- D022 Ni3V [I4/mmm, no. 139]: WC theoretical energy gap 0.00 eV